First-principles data

We ran GGA-PBEsol on the vanadium molybdenum antimonide V3Mo3Sb2 [R32] and found that its minimum optical phonon frequency ω_min at the Γ point (imaginary modes negative) is 115.9 1/cm. When the palladium copper antimonide Pd5Cu2Sb [I4/mmm] is calculated with GGA-PBEsol, the minimum optical phonon frequency ω_min at the Γ point (imaginary modes negative) is 104.9 1/cm. We ran SevenNet-l3i5+D3(BJ) (machine-learned potential) on the Ba-Sr-Pt compound BaSrPt [F-43m] and found that its minimum optical phonon frequency ω_min at the Γ point (imaginary modes negative) is 73.65 1/cm. We ran SevenNet-l3i5 (machine-learned potential) on the Ba-Pd-Au compound Ba4PdAu [C2/c] and found that its minimum optical phonon frequency ω_min at the Γ point (imaginary modes negative) is 26.55 1/cm. We ran MACE-MPA-0 (machine-learned potential) on the Pd-Cu-Zn-Al compound PdCuZnAl [P4mm] and found that its minimum optical phonon frequency ω_min at the Γ point (imaginary modes negative) is 106.0 1/cm. We ran GGA-PBEsol on the Sr-Au-Al compound Sr2Au2Al [Fdd2] and found that its minimum optical phonon frequency ω_min at the Γ point (imaginary modes negative) is 39.85 1/cm. We ran PET-MAD-S 1.6 (machine-learned potential) on the silver aluminum fluoride Ag2AlF5 [Immm] and found that its minimum optical phonon frequency ω_min at the Γ point (imaginary modes negative) is 80.14 1/cm. We ran EAM (force field) on AgAl8 [I4/mmm] and found that its minimum optical phonon frequency ω_min at the Γ point (imaginary modes negative) is 106.7 1/cm.